Formula  Space group  Method  Result
Ti6Sn3C4  P-6m2  r²SCAN  theoretical density 6.21 g/cc; cohesive energy Ec 6.05 eV per atom; Fermi-level density of states 0.269 per eV per atom
KTi6Ru6Al2Bi2  P-4m2  r²SCAN  theoretical density 7.50 g/cc; signed distance to the hull of all other phases (positive above) 43 meV atom⁻¹; cohesive energy Ec 5.31 eV per atom; Fermi-level density of states 0.36 per eV per atom